First-principles data

When an O atom (of a hydroxyl; neighbours Ga at 1.89 Å (which has 4 O), Ga at 2.00 Å (5 O); H at 0.967 Å; 0.97 Å from the defect) at interstitial H (charge +1; as a hydroxyl; nearest metals Ga at 2.5 Å, Ga at 2.5 Å, Ga at 2.7 Å, Ga at 2.8 Å and Ga at 3.1 Å) in amorphous In-Ga mixed oxide with a molar In-to-Ga ratio of 1:5 is calculated with r²SCAN ΔSCF (remark: a learned potential made the glass; without the cell's charged background, about 0.2 eV higher per unit of positive charge), the oxygen 1s core-level binding energy minus its mean value in the film without defects is 1.70 eV. When an O atom (bonded to C and Si of the surface; accepting an H bond from O) of reacted atomic O (turned into CH3O (with CH3 from the slab, on Si)) on silylated SiO2 (α-cristobalite, (101) face) with 2.4 –OSi(CH₃)₃ and 2.4 residual OH per nm² (areal coverage of 0.61 per square nanometer) is calculated with HSE06 ΔSCF on r²SCAN+rVV10 geometries (remark: not checked against measurements; one of several forms of this termination; other products may be lower), the ΔEB(O 1s) relative to O bound to 2 H in H2O(g) is -2.57 eV.